At the RPBE//r²SCAN+rVV10 level, the etch step *RuF + *F → RuF2(g) (the Ru is an adatom, and takes F from the terrace) on RuAl(110) surface carrying 1.0 F atoms per nm² on its terrace (periodic surface cell, 1.00 nm² in area) (remark: not checked against measurements; its electronic state is in doubt; r2SCAN+rVV10's magnetism here may be an artefact; the open-shell product is less sure) shows an overall barrier (largest rise from any state to a later one, desorption included) of 3.55 eV. At the BEEF-vdW on rescaled rev-vdW-DF2 geometries level, B migration at Cu(110) (toward the bulk) (1.8 B/nm², most stable site at depth ≤ 2.15 Å → most stable site at 2.15–4.3 Å depth) (remark: not checked against measurements; a host atom moved far off its site) shows an overall barrier (without zero-point energy) of 0.83 eV. At the RPBE on rescaled rev-vdW-DF2 geometries level, inward diffusion of F on Ni-terminated δ-Ni2Si (100) (axes b < a < c, the most weakly bound atom of an adsorbed layer of 9.6 F atoms/nm² (5 per cell), with the others left on the surface, from its most stable site on the surface to that up to 2.15 Å deep) (remark: not checked against measurements; the layer reconstructs the surface, and other reconstructions may be lower; metastable, as a structure with another adatom moved lies lower; the saddle leads to a state with another adatom moved) shows an overall barrier (without zero-point energy) of 2.78 eV. At the RPBE//r²SCAN+rVV10 level, the ligand transfer F* + GeCl4 → Cl* + GeFCl3, which hands Cl to a top Mg atom (originally bonded to 5 F) on MgF2(110) surface (periodic surface cell, 1.58 nm² in area) (remark: r2SCAN+rVV10 missed its lab check on barriers; the ligand ends on another atom; the saddle covers only part of the step) shows an overall barrier (largest rise from any state to a later one, desorption included) of 0.80 eV. At the r²SCAN+rVV10 on rescaled rev-vdW-DF2 geometries level, inward diffusion of H at the TiN(100) surface (1.4 H atoms/nm², from its most stable site up to 2.15 Å deep to that 2.15 to 4.3 Å deep) (remark: not checked against measurements) shows an overall barrier (without zero-point energy) of 1.04 eV. According to rev-vdW-DF2, B diffusing outward at the Ni(111) surface in the ferromagnetic state (B_sub → B_ads at 2.1 atoms nm⁻², minimum-energy sites, subsurface site taken within the first 2.15 Å) (remark: not checked against measurements) has an overall barrier (without zero-point energy) of 1.49 eV, a zero-point correction to the barrier of -0.04 eV and a rate prefactor (300 °C) of 1.2e+13 s⁻¹. According to RPBE//r²SCAN+rVV10, the reaction O-H* + ZrCl4 → O-ZrCl3* + HCl (first ligand exchange) on hydroxylated β-Ga2O3(010) surface (5.8 terminal OH nm⁻², 5.8 bridging OH nm⁻²) (slab model with a 1.37 nm² lateral cell) (remark: r2SCAN+rVV10 missed its lab check on barriers; other bonds change too; the path ends above the lowest product, and the step's own rise may be far lower) has an overall barrier (largest rise from any state to a later one, desorption included) of 1.11 eV. At the rev-vdW-DF2//r²SCAN+rVV10 level, the reaction O-H* + O-Hf(NMe2)3* → (O)2Hf(NMe2)2* + HNMe2 (later ligand exchange; following O-H* + Hf(NMe2)4 → O-Hf(NMe2)3* + HNMe2; the grafted Hf is bonded to one O and one OH of the surface) on amorphous Ta2O5 with 4.7×10¹⁴ OH/cm² (slab model with a 1.27 nm² lateral cell) (remark: r2SCAN+rVV10 missed its lab check on barriers; one patch of a glass that a learned potential made; the path ends above the lowest product, and the step's own rise may be far lower; the starting surface has a lower form) shows an overall barrier (largest rise from any state to a later one, desorption included) of 1.62 eV. According to BEEF-vdW on rescaled rev-vdW-DF2 geometries, migration of the F atom deeper into IrSi at its Si-terminated (011) surface (axes b < a < c, the most weakly bound atom of an adsorbed layer of 5.1 F atoms/nm² (4 per cell), with the others left on the surface, from its most stable site on the surface to that up to 2.15 Å deep) (remark: not checked against measurements; a lower route may have been missed) has an overall barrier (without zero-point energy) of 5.48 eV. At the rev-vdW-DF2 level, outward diffusion of O at the Si-terminated C49-TiSi2(021) surface (axes a < c < b, 1.2 O atoms/nm², from its most stable site up to 2.37 Å deep to that on the surface) (remark: not checked against measurements; the real surface would probably be partly covered by its own adatoms; metastable, as a structure with a displaced host atom lies lower; the saddle leads to a state with a displaced host atom) shows an overall barrier (without zero-point energy) of 0.46 eV, a zero-point correction to the barrier of -0.01 eV and a rate prefactor (300 °C) of 5.9e+12 s⁻¹. According to ωB97M-V//r²SCAN+rVV10, the ligand transfer F* + GeCl4 → Cl* + GeFCl3, which hands Cl to a top Zn atom (originally bonded to 5 F) on ZnF2(110) surface (periodic surface cell, 1.65 nm² in area) (remark: r2SCAN+rVV10 missed its lab check on barriers; a more strongly bound state lies off this path) has an overall barrier (largest rise from any state to a later one, desorption included) of 0.78 eV. At the rev-vdW-DF2 level, outward diffusion of O at the Si-terminated MnP-type RhSi(011) surface (b < a < c setting, least strongly bound O of an adlayer of 5.1 nm⁻² (4/cell), others kept on the surface, most stable subsurface site (≤ 2.15 Å deep) → most stable surface site) (remark: not checked against measurements; the saddle leads to a state with a displaced host atom) shows an overall barrier (without zero-point energy) of 0.72 eV, a zero-point correction to the barrier of 0 eV and a rate prefactor (300 °C) of 4.8e+12 s⁻¹.